Computed values

crystal, symmetry, theory, result
orthorhombic As2O5, -, r2SCAN, rms displacement u_rms of As along [100] at T = 298 K 0.059 Å; root-mean-square displacement of arsenic atoms along b at 298 K 0.063 Å; 298 K rms displacement ⟨u_c²⟩^(1/2) of arsenic atoms 0.062 Å; rms displacement u_rms of O along [100] at T = 298 K 0.094 Å; root-mean-square displacement of oxygen atoms along b at 298 K 0.081 Å; 298 K rms displacement ⟨u_c²⟩^(1/2) of oxygen atoms 0.090 Å
Rh3Er2Si, R-3m, r2SCAN, "298 K rms displacement ⟨u_c²⟩^(1/2) of erbium atoms 0.082 Å; u_rms,⊥c(Er, 298 K) 0.088 Å; 298 K rms displacement ⟨u_c²⟩^(1/2) of rhodium atoms 0.081 Å; u_rms,⊥c(Rh, 298 K) 0.076 Å; 298 K rms displacement ⟨u_c²⟩^(1/2) of silicon atoms 0.071 Å; u_rms,⊥c(Si, 298 K) 0.083 Å"
TaAgS3, Cmcm, r2SCAN, rms displacement u_rms of Ag along [100] at T = 298 K 0.250 Å; root-mean-square displacement of silver atoms along b at 298 K 0.152 Å; 298 K rms displacement ⟨u_c²⟩^(1/2) of silver atoms 0.150 Å; rms displacement u_rms of Ta along [100] at T = 298 K 0.065 Å; root-mean-square displacement of tantalum atoms along b at 298 K 0.074 Å; 298 K rms displacement ⟨u_c²⟩^(1/2) of tantalum atoms 0.058 Å
BiO4N, Pcca, r2SCAN+rVV10, rms displacement u_rms of O along [100] at T = 298 K 0.141 Å; root-mean-square displacement of oxygen atoms along b at 298 K 0.139 Å; 298 K rms displacement ⟨u_c²⟩^(1/2) of oxygen atoms 0.144 Å
BaCa4Te5, C2/m, r2SCAN+rVV10, rms displacement u_rms of Te along [100] at T = 298 K 0.103 Å; root-mean-square displacement of tellurium atoms along b at 298 K 0.104 Å; 298 K rms displacement ⟨u_c²⟩^(1/2) of tellurium atoms 0.103 Å
Sr2SnS3F2, Pnma, r2SCAN, rms displacement u_rms of S along [100] at T = 298 K 0.104 Å; root-mean-square displacement of sulfur atoms along b at 298 K 0.109 Å; 298 K rms displacement ⟨u_c²⟩^(1/2) of sulfur atoms 0.107 Å; rms displacement u_rms of F along [100] at T = 298 K 0.105 Å; root-mean-square displacement of fluorine atoms along b at 298 K 0.104 Å; 298 K rms displacement ⟨u_c²⟩^(1/2) of fluorine atoms 0.104 Å
Ti3SnO8, P2, r2SCAN, rms displacement u_rms of O along [100] at T = 298 K 0.072 Å; root-mean-square displacement of oxygen atoms along b at 298 K 0.072 Å; 298 K rms displacement ⟨u_c²⟩^(1/2) of oxygen atoms 0.069 Å
MnLaOTe2, C2/m, r2SCAN, rms displacement u_rms of La along [100] at T = 298 K 0.097 Å; root-mean-square displacement of lanthanum atoms along b at 298 K 0.084 Å; 298 K rms displacement ⟨u_c²⟩^(1/2) of lanthanum atoms 0.104 Å; rms displacement u_rms of Mn along [100] at T = 298 K 0.104 Å; root-mean-square displacement of manganese atoms along b at 298 K 0.098 Å; 298 K rms displacement ⟨u_c²⟩^(1/2) of manganese atoms 0.108 Å
ZnHgSe2, Pna2_1, r2SCAN+rVV10, rms displacement u_rms of Se along [100] at T = 298 K 0.126 Å; root-mean-square displacement of selenium atoms along b at 298 K 0.123 Å; 298 K rms displacement ⟨u_c²⟩^(1/2) of selenium atoms 0.124 Å
groatite (NaCaMn2H2P3O12), -, r2SCAN+U, rms displacement u_rms of Mn along [100] at T = 298 K 0.081 Å; root-mean-square displacement of manganese atoms along b at 298 K 0.081 Å; 298 K rms displacement ⟨u_c²⟩^(1/2) of manganese atoms 0.086 Å; rms displacement u_rms of H along [100] at T = 298 K 0.131 Å; root-mean-square displacement of hydrogen atoms along b at 298 K 0.127 Å; 298 K rms displacement ⟨u_c²⟩^(1/2) of hydrogen atoms 0.170 Å
huntite-type TmAl3B4O12, -, r2SCAN, "298 K rms displacement ⟨u_c²⟩^(1/2) of oxygen atoms 0.079 Å; u_rms,⊥c(O, 298 K) 0.067 Å"
Ga2SeS2, Imm2, r2SCAN, rms displacement u_rms of Ga along [100] at T = 298 K 0.099 Å; root-mean-square displacement of gallium atoms along b at 298 K 0.104 Å; 298 K rms displacement ⟨u_c²⟩^(1/2) of gallium atoms 0.104 Å; rms displacement u_rms of Se along [100] at T = 298 K 0.137 Å; root-mean-square displacement of selenium atoms along b at 298 K 0.104 Å; 298 K rms displacement ⟨u_c²⟩^(1/2) of selenium atoms 0.098 Å
BaY2Se4, Pnma, r2SCAN+rVV10, rms displacement u_rms of Ba along [100] at T = 298 K 0.101 Å; root-mean-square displacement of barium atoms along b at 298 K 0.091 Å; 298 K rms displacement ⟨u_c²⟩^(1/2) of barium atoms 0.102 Å; rms displacement u_rms of Y along [100] at T = 298 K 0.096 Å; root-mean-square displacement of yttrium atoms along b at 298 K 0.086 Å; 298 K rms displacement ⟨u_c²⟩^(1/2) of yttrium atoms 0.090 Å
SnHg2SiP4, I-4, r2SCAN, "298 K rms displacement ⟨u_c²⟩^(1/2) of phosphorus atoms 0.098 Å; u_rms,⊥c(P, 298 K) 0.094 Å"
W2CoLi2O8, P-1, r2SCAN+U, rms displacement u_rms of Li along [100] at T = 298 K 0.115 Å; root-mean-square displacement of lithium atoms along b at 298 K 0.119 Å; 298 K rms displacement ⟨u_c²⟩^(1/2) of lithium atoms 0.113 Å; rms displacement u_rms of Co along [100] at T = 298 K 0.072 Å; root-mean-square displacement of cobalt atoms along b at 298 K 0.078 Å; 298 K rms displacement ⟨u_c²⟩^(1/2) of cobalt atoms 0.075 Å
Nd2Te3, Pnma, r2SCAN+rVV10, rms displacement u_rms of Nd along [100] at T = 298 K 0.091 Å; root-mean-square displacement of neodymium atoms along b at 298 K 0.086 Å; 298 K rms displacement ⟨u_c²⟩^(1/2) of neodymium atoms 0.103 Å; rms displacement u_rms of Te along [100] at T = 298 K 0.092 Å; root-mean-square displacement of tellurium atoms along b at 298 K 0.095 Å; 298 K rms displacement ⟨u_c²⟩^(1/2) of tellurium atoms 0.097 Å
Pd3Rb2S4, Fddd, r2SCAN, rms displacement u_rms of Rb along [100] at T = 298 K 0.179 Å; root-mean-square displacement of rubidium atoms along b at 298 K 0.177 Å; 298 K rms displacement ⟨u_c²⟩^(1/2) of rubidium atoms 0.170 Å; rms displacement u_rms of Pd along [100] at T = 298 K 0.113 Å; root-mean-square displacement of palladium atoms along b at 298 K 0.118 Å; 298 K rms displacement ⟨u_c²⟩^(1/2) of palladium atoms 0.146 Å
PdAs2, C2/c, r2SCAN, rms displacement u_rms of Pd along [100] at T = 298 K 0.094 Å; root-mean-square displacement of palladium atoms along b at 298 K 0.068 Å; 298 K rms displacement ⟨u_c²⟩^(1/2) of palladium atoms 0.067 Å; rms displacement u_rms of As along [100] at T = 298 K 0.090 Å; root-mean-square displacement of arsenic atoms along b at 298 K 0.069 Å; 298 K rms displacement ⟨u_c²⟩^(1/2) of arsenic atoms 0.067 Å
YCN2F, Cmcm, r2SCAN, rms displacement u_rms of N along [100] at T = 298 K 0.091 Å; root-mean-square displacement of nitrogen atoms along b at 298 K 0.076 Å; 298 K rms displacement ⟨u_c²⟩^(1/2) of nitrogen atoms 0.088 Å; rms displacement u_rms of F along [100] at T = 298 K 0.082 Å; root-mean-square displacement of fluorine atoms along b at 298 K 0.096 Å; 298 K rms displacement ⟨u_c²⟩^(1/2) of fluorine atoms 0.090 Å
VBr2, P-3m1, r2SCAN+U+rVV10, "298 K rms displacement ⟨u_c²⟩^(1/2) of vanadium atoms 0.120 Å; u_rms,⊥c(V, 298 K) 0.102 Å; 298 K rms displacement ⟨u_c²⟩^(1/2) of bromine atoms 0.117 Å; u_rms,⊥c(Br, 298 K) 0.110 Å"
Ba7BiB6O18, R-3, r2SCAN, "298 K rms displacement ⟨u_c²⟩^(1/2) of barium atoms 0.095 Å; u_rms,⊥c(Ba, 298 K) 0.110 Å; 298 K rms displacement ⟨u_c²⟩^(1/2) of bismuth atoms 0.089 Å; u_rms,⊥c(Bi, 298 K) 0.083 Å; 298 K rms displacement ⟨u_c²⟩^(1/2) of boron atoms 0.089 Å; u_rms,⊥c(B, 298 K) 0.098 Å"
LiSbO3, Pnna, r2SCAN, rms displacement u_rms of Li along [100] at T = 298 K 0.139 Å; root-mean-square displacement of lithium atoms along b at 298 K 0.109 Å; 298 K rms displacement ⟨u_c²⟩^(1/2) of lithium atoms 0.130 Å; rms displacement u_rms of Sb along [100] at T = 298 K 0.052 Å; root-mean-square displacement of antimony atoms along b at 298 K 0.065 Å; 298 K rms displacement ⟨u_c²⟩^(1/2) of antimony atoms 0.055 Å
Sc2MnS4, C2/m, r2SCAN, rms displacement u_rms of S along [100] at T = 298 K 0.087 Å; root-mean-square displacement of sulfur atoms along b at 298 K 0.084 Å; 298 K rms displacement ⟨u_c²⟩^(1/2) of sulfur atoms 0.083 Å
ZnAgPS4, Pna2_1, r2SCAN, rms displacement u_rms of P along [100] at T = 298 K 0.093 Å; root-mean-square displacement of phosphorus atoms along b at 298 K 0.093 Å; 298 K rms displacement ⟨u_c²⟩^(1/2) of phosphorus atoms 0.091 Å; rms displacement u_rms of S along [100] at T = 298 K 0.114 Å; root-mean-square displacement of sulfur atoms along b at 298 K 0.109 Å; 298 K rms displacement ⟨u_c²⟩^(1/2) of sulfur atoms 0.105 Å
V2LuO6, P-1, r2SCAN+U, rms displacement u_rms of O along [100] at T = 298 K 0.084 Å; root-mean-square displacement of oxygen atoms along b at 298 K 0.085 Å; 298 K rms displacement ⟨u_c²⟩^(1/2) of oxygen atoms 0.083 Å
RhLiS4, P2_1/c, r2SCAN, rms displacement u_rms of Li along [100] at T = 298 K 0.120 Å; root-mean-square displacement of lithium atoms along b at 298 K 0.119 Å; 298 K rms displacement ⟨u_c²⟩^(1/2) of lithium atoms 0.112 Å; rms displacement u_rms of Rh along [100] at T = 298 K 0.064 Å; root-mean-square displacement of rhodium atoms along b at 298 K 0.060 Å; 298 K rms displacement ⟨u_c²⟩^(1/2) of rhodium atoms 0.060 Å
GaZn2AgSe4, I-42m, r2SCAN, "298 K rms displacement ⟨u_c²⟩^(1/2) of silver atoms 0.158 Å; u_rms,⊥c(Ag, 298 K) 0.152 Å; 298 K rms displacement ⟨u_c²⟩^(1/2) of zinc atoms 0.122 Å; u_rms,⊥c(Zn, 298 K) 0.120 Å; 298 K rms displacement ⟨u_c²⟩^(1/2) of gallium atoms 0.099 Å; u_rms,⊥c(Ga, 298 K) 0.105 Å"
RbZnBe3F9, P-6c2, r2SCAN, "298 K rms displacement ⟨u_c²⟩^(1/2) of rubidium atoms 0.204 Å; u_rms,⊥c(Rb, 298 K) 0.134 Å; 298 K rms displacement ⟨u_c²⟩^(1/2) of zinc atoms 0.098 Å; u_rms,⊥c(Zn, 298 K) 0.105 Å; 298 K rms displacement ⟨u_c²⟩^(1/2) of beryllium atoms 0.112 Å; u_rms,⊥c(Be, 298 K) 0.100 Å"
barylite-1O (Be2BaSi2O7), -, r2SCAN, rms displacement u_rms of Si along [100] at T = 298 K 0.060 Å; root-mean-square displacement of silicon atoms along b at 298 K 0.061 Å; 298 K rms displacement ⟨u_c²⟩^(1/2) of silicon atoms 0.062 Å; rms displacement u_rms of O along [100] at T = 298 K 0.077 Å; root-mean-square displacement of oxygen atoms along b at 298 K 0.081 Å; 298 K rms displacement ⟨u_c²⟩^(1/2) of oxygen atoms 0.079 Å
SrGaO(BO3), Pccn, r2SCAN, rms displacement u_rms of B along [100] at T = 298 K 0.086 Å; root-mean-square displacement of boron atoms along b at 298 K 0.102 Å; 298 K rms displacement ⟨u_c²⟩^(1/2) of boron atoms 0.096 Å; rms displacement u_rms of O along [100] at T = 298 K 0.111 Å; root-mean-square displacement of oxygen atoms along b at 298 K 0.122 Å; 298 K rms displacement ⟨u_c²⟩^(1/2) of oxygen atoms 0.100 Å
IrScCaO6, P-31c, r2SCAN, "298 K rms displacement ⟨u_c²⟩^(1/2) of calcium atoms 0.081 Å; u_rms,⊥c(Ca, 298 K) 0.093 Å; 298 K rms displacement ⟨u_c²⟩^(1/2) of scandium atoms 0.110 Å; u_rms,⊥c(Sc, 298 K) 0.076 Å; 298 K rms displacement ⟨u_c²⟩^(1/2) of iridium atoms 0.084 Å; u_rms,⊥c(Ir, 298 K) 0.063 Å"
Ba2CO3F2, Pbcn, r2SCAN, rms displacement u_rms of Ba along [100] at T = 298 K 0.095 Å; root-mean-square displacement of barium atoms along b at 298 K 0.088 Å; 298 K rms displacement ⟨u_c²⟩^(1/2) of barium atoms 0.100 Å; rms displacement u_rms of C along [100] at T = 298 K 0.101 Å; root-mean-square displacement of carbon atoms along b at 298 K 0.089 Å; 298 K rms displacement ⟨u_c²⟩^(1/2) of carbon atoms 0.102 Å